Compound, Symmetry, System, Method, Remark, Result
trigonal ordered Mg0.5Cd0.5S, #156, "neutral V_Mg defect (site 1 of 3), 48-atom supercell", BEEF-vdW, -, M_tot per cell 1.983 μB; largest single-site spin moment (m_max) 0.360 μB
tetragonal SnBe2SiP4, #82, "Au_Be defect (site 1 of 2), 1 out of 10", TM, "doubtful: the moment doesn't fit the electron count, so bands are partly filled on this k-mesh", M_tot per cell 0.851 μB; largest single-site spin moment (m_max) 0.127 μB
β-tellurium trioxide, -, "In_Te defect, 1 out of 8", MS-B86bl, -, M_tot per cell 3 μB; largest single-site spin moment (m_max) 0.302 μB
trigonal AlRaO6I, #149, "neutral O_i defect, 27-atom supercell", GGA-PBEsol, doubtful: the cell's symmetry or starting geometry may have kept it from a lower structure, M_tot per cell 2 μB; largest single-site spin moment (m_max) 1.216 μB
tetragonal copper gallium bromide (CuGaBr4), #82, "Te_Br defect, 1 out of 20", GGA-PBEsol, -, M_tot per cell 1 μB
AgC2N3, Pnma, "Mg substituting for Ag, 1 in 8", DFT-LDA, -, M_tot per cell 0.996 μB; largest single-site spin moment (m_max) 0.128 μB
triclinic lanthanum cobalt nitride (LaCoN3), #2, "neutral V_Co defect, 30-atom supercell", r2SCAN+rVV10, -, M_tot per cell 1 μB; largest single-site spin moment (m_max) 1.183 μB
HfO2, Pca21, "Mg substituting for Hf, 1 in 8", r²SCAN, -, M_tot per cell 2 μB; largest single-site spin moment (m_max) 0.585 μB; optical transition energy (median) 1.951 eV
monoclinic Al3In3PAs5, #6, "Si_Al defect (next to 3 As and 1 P), 1 out of 6", DD-PBE0, doubtful, M_tot per cell 0.250 μB; largest single-site spin moment (m_max) 0.037 μB
scandium aluminate perovskite, #62, "Ba_Sc defect, 1 out of 8", r²SCAN, -, M_tot per cell 1 μB; largest single-site spin moment (m_max) 0.207 μB
monoclinic Ti2La2SiO9, #12, "Ca_La defect (19-fold site), 1 out of 4", PBEsol+SOC, -, M_tot per cell 0.998 μB; largest single-site spin moment (m_max) 0.384 μB; magnitude of the largest atomic orbital magnetic moment 0.001 μB
monoclinic strontium dialuminate, #15, "Na_Al defect (site 1 of 2), 1 out of 8", r²SCAN, -, M_tot per cell 2 μB; largest single-site spin moment (m_max) 0.672 μB
tetragonal ordered In0.75Al0.25P, #121, "neutral V_Al defect, 32-atom supercell", r²SCAN, doubtful, M_tot per cell 0.187 μB; largest single-site spin moment (m_max) 0.016 μB
cubic calcium palladium sulfide (CaPd3S4), #223, "N_S defect, 1 out of 16", PBEsol+SOC, "doubtful: the moment doesn't fit the electron count, so bands are partly filled on this k-mesh", M_tot per cell 0.862 μB; largest single-site spin moment (m_max) 0.376 μB; magnitude of the largest atomic orbital magnetic moment 0.004 μB
K2BaSnI6, R3, "Ca substituting for K (site 1 of 2), 1 in 6", r²SCAN, -, M_tot per cell 1.001 μB; largest single-site spin moment (m_max) 0.373 μB
NaBaIrH6, F-43m, "Ti substituting for Ir, 1 in 4", PBEsol+SOC, -, M_tot per cell 1 μB; largest single-site spin moment (m_max) 0.737 μB; magnitude of the largest atomic orbital magnetic moment 0.028 μB